First-principles data

[PET-OMAD-S (machine-learned potential)] PtAgCu₂ [P4/mmm, no. 123]: mean atomic volume = 13.5 Å^3/atom
[PET-MAD-S 1.6 (machine-learned potential)] lithium indium telluride [P3m1, no. 156]: mean atomic volume = 32.8 Å^3/atom